Computed values

Compound & Case & Functional & Remark & Result \\
\hline
amorphous phase of CaMgSi$_2$O$_6$ & reaction Ca-O + HF → Ca-F + H-O of one molecule with one Ca-O bond, arithmetic mean across 2 typical bonds & r²SCAN on r²SCAN+rVV10 geometries & barely checked against measurements; a learned potential made the glass; probably about 0.2 eV too low, to judge by coupled cluster on molecules; the search is unsure in glasses with a metal; many such bonds gave no path; the molecule may have easier ways to react; at some sites the attacked bond doesn't fully break & energy of the activated complex relative to the free gas and the bare glass 0.27 eV \\
amorphous phase of GeSe$_2$ & reaction Ge-Se + HCl → Ge-Cl + H-Se of one molecule with one Ge-Se bond, for one representative 2.38 Å Ge–Se bond, attacked Ge coordinated by 4 Se, leaving Se by 2 Ge, Ge–Se–Ge angle 80° & r²SCAN on r²SCAN+rVV10 geometries & barely checked against measurements; a learned potential made the glass; probably about 0.2 eV too low, to judge by coupled cluster on molecules; the highest of 2 saddles & energy of the activated complex relative to the free gas and the bare glass 1.04 eV; reaction barrier measured from the molecule's most stable state beside the bond 1.23 eV \\
amorphous Zn2SiO4 & reaction Zn-O + HF → Zn-F + H-O of one molecule with one Zn-O bond, mean over 2 typical bonds & rev-vdW-DF2 on r²SCAN+rVV10 geometries & barely checked against measurements; a learned potential made the glass; probably about 0.2 eV too low, to judge by coupled cluster on molecules; the search is unsure in glasses with a metal; many such bonds gave no path; the molecule may have easier ways to react; at some sites the attacked bond doesn't fully break; at some sites a higher saddle may lie on the way & energy of the activated complex relative to the free gas and the bare glass 0.94 eV \\
amorphous Si3N4 with 4.3 F and 4.3 NH per nm² & etch step (*N)SiF3 + Cl(g) → *N• + SiClF3(g) (Cl• breaking the last Si-N back bond, from the Si side; once the site has reacted with 2 HF), Si site with initial d(Si–F) = 1.57, 1.58, 1.58 Å and d(Si–N) = 1.67 Å, 1.16 nm² supercell & rev-vdW-DF2//r²SCAN+rVV10 & r2SCAN+rVV10 missed its lab check on barriers; a higher saddle may lie on the way; its edge-sharing tetrahedra may be unusually reactive; one patch of a glass that a learned potential made; one site of one small amorphous model; semilocal DFT tends to lower or remove radicals' barriers; the surface is metastable, as it has a lower form; without the halogen atom's spin-orbit coupling & transition state energy with respect to the separated reactants -0.15 eV \\
amorphous phase of Hf$_2$Si$_2$O$_5$N$_2$ & reaction Hf-O + H2 → Hf-H + H-O of one molecule with one Hf-O bond, one representative bond, d(Hf–O) = 2.11 Å, attacked Hf bound to 4 O + 2 N, leaving O to 1 Si + 2 Hf, angles to the bond at O = 97°, 100° & PBE0-D3(BJ) on r²SCAN+rVV10 geometries & barely checked against measurements; a learned potential made the glass; other bonds change too; probably about 0.2 eV too low, to judge by coupled cluster on molecules; the search is unsure in glasses with a metal & energy of the activated complex relative to the free gas and the bare glass 2.52 eV \\
amorphous SiOCN with 11% H (modelled as Si40O40N18C10H14) & reaction Si-C + HBr → Si-Br + H-C of one molecule with one Si-C bond, lowest found in a search over such bonds & PBE0-D3(BJ) on r²SCAN+rVV10 geometries & barely checked against measurements; the glass is a bond-switching model; probably about 0.2 eV too low, to judge by coupled cluster on molecules & energy of the activated complex relative to the free gas and the bare glass 0.49 eV \\
bridged organosilica glass (SiCOH) with 25% CH$_2$ and 75% O bridges (simulated as Si$_{32}$C$_{16}$O$_{48}$H$_{32}$) & reaction Si-O + H2S → Si-SH + H-O of one molecule with one Si-O bond, for one representative 1.63 Å Si–O bond, attacked Si coordinated by 4 O, leaving O by 2 Si, Si–O–Si angle 144° & PBE0-D3(BJ) on r²SCAN+rVV10 geometries & barely checked against measurements; the glass is a bond-switching model; probably about 0.2 eV too low, to judge by coupled cluster on molecules & energy of the activated complex relative to the free gas and the bare glass 2.19 eV; reaction barrier measured from the molecule's most stable state beside the bond 2.71 eV \\
α-cristobalite SiO$_2$(101) terminated by 4.9 non-geminal single silanol groups per nm² & reaction O-AlEt2* + O3 → O-AlEt(CH2CH2-OOOH)* (oxidant's insertion; following O-H* + AlEt3 → O-AlEt2* + C2H6; the grafted Al is bonded to one O and one OH of the surface), surface cell area 1.63 nm² & ωB97M-V//r²SCAN+rVV10 & not checked against measurements; a higher saddle may lie on the way; a lower path may exist; a spin crossing wasn't calculated; one determinant describes ozone poorly & E$_{TS}$ relative to separated reactants -0.17 eV; reverse activation energy from an intermediate 2.63 eV \\
amorphous phase of ZnSnO$_3$ & reaction Zn-O + H2 → Zn-H + H-O of one molecule with one Zn-O bond, for one 2 Å Zn–O bond chosen for a low-energy transition state, attacked Zn bonded to 4 O, leaving O bonded to 1 Zn and 2 Sn at 102° and 117° to that bond & PBE0-D3(BJ) on r²SCAN+rVV10 geometries & barely checked against measurements; a learned potential made the glass; other bonds change too; probably about 0.2 eV too low, to judge by coupled cluster on molecules; the search is unsure in glasses with a metal; reducing the cations instead may be far more favourable & energy of the activated complex relative to the free gas and the bare glass 0.77 eV; reaction barrier measured from the molecule's most stable state beside the bond 0.30 eV \\
amorphous GeS2 & reaction S-S + H2O → S-OH + H-S of one molecule with one S-S bond, at one 2.06 Å bond picked for a low transition state, with the attacked S bonded to 1 S and 1 Ge, and the leaving S to 1 S and 1 Ge at an angle of 100° to the bond & r²SCAN on r²SCAN+rVV10 geometries & barely checked against measurements; a learned potential made the glass; other bonds change too; probably about 0.2 eV too low, to judge by coupled cluster on molecules; the highest of 2 saddles & energy of the activated complex relative to the free gas and the bare glass 1.85 eV; reaction barrier measured from the molecule's most stable state beside the bond 2.15 eV \\
borophosphosilicate glass (Si$_{28}$B$_6$P$_4$O$_{75}$, B:P:Si = 3:2:14) & reaction P=O + HCl → P(Cl)-OH of one molecule with one P=O bond, representative site with d(P=O) = 1.45 Å, nearest-neighbour O at 1.45, 1.56, 1.56 and 1.58 Å from the attacked P, =O atom bound to 1 P & PBE0-D3(BJ) on r²SCAN+rVV10 geometries & barely checked against measurements; the glass is a bond-switching model; probably about 0.2 eV too low, to judge by coupled cluster on molecules; includes a lasting rearrangement of the glass & energy of the activated complex relative to the free gas and the bare glass 0.80 eV \\
a-SiC:H (42 at.% H, Si$_{40}$C$_{44}$H$_{60}$) & reaction Si-C + CH3OH → Si-OCH3 + H-C of one molecule with one Si-C bond, one site picked for a low TS, d(Si–C) = 1.88 Å, CN(attacked Si) = 4 C, CN(leaving C) = 4 Si, ∠Si–C–Si = 85°, 119°, 137° to the bond & r²SCAN+rVV10 & barely checked against measurements; the glass is a bond-switching model; other bonds change too; probably about 0.2 eV too low, to judge by coupled cluster on molecules; the attacked bond doesn't fully break & energy of the activated complex relative to the free gas and the bare glass 1.10 eV; reaction barrier measured from the molecule's most stable state beside the bond 1.38 eV \\
borosilicate glass with four B to 15 Si (modelled as Si30B8O72) & reaction B-O + H2 → B-H + H-O of one molecule with one B-O bond, at one 1.36 Å bond picked as typical, with the attacked B bonded to 3 O, and the leaving O to 1 B and 1 Si at an angle of 125° to the bond & r²SCAN+rVV10 & barely checked against measurements; the glass is a bond-switching model; probably about 0.2 eV too low, to judge by coupled cluster on molecules; the attacked bond doesn't fully break & energy of the activated complex relative to the free gas and the bare glass 2.05 eV; reaction barrier measured from the molecule's most stable state beside the bond 2.16 eV \\
bare bixbyite In2O3(111) & ligand transfer O* + SOF2 → O-SOF* + F*, which hands F to a top In atom (originally bonded to 5 O), 1.78 nm² cell & ωB97M-V//r²SCAN+rVV10 & not checked against measurements; a higher saddle may lie on the way & transition state energy with respect to the separated reactants 0.01 eV; reverse activation energy 0.95 eV \\
amorphous phase of GeSe & reaction Ge-Se + HF → Ge-F + H-Se of one molecule with one Ge-Se bond, cleavage of one 2.37 Å bond selected for a low-lying TS, attacked Ge coordinated to 2 Se and 2 Ge, departing Se to 2 Ge, bond angle 113° at that Se & r²SCAN on r²SCAN+rVV10 geometries & barely checked against measurements; a learned potential made the glass; other bonds change too; probably about 0.2 eV too low, to judge by coupled cluster on molecules; the highest of 2 saddles; the attacked bond doesn't fully break & energy of the activated complex relative to the free gas and the bare glass 0.35 eV; reaction barrier measured from the molecule's most stable state beside the bond 0.57 eV \\
amorphous phase of Al$_3$O$_3$N & reaction Al-O + H2 → Al-H + H-O of one molecule with one Al-O bond, arithmetic mean across 2 typical bonds & PBE0-D3(BJ) on r²SCAN+rVV10 geometries & barely checked against measurements; a learned potential made the glass; probably about 0.2 eV too low, to judge by coupled cluster on molecules; the search is unsure in glasses with a metal; the molecule may have easier ways to react; at some sites the attacked bond doesn't fully break & energy of the activated complex relative to the free gas and the bare glass 2.32 eV \\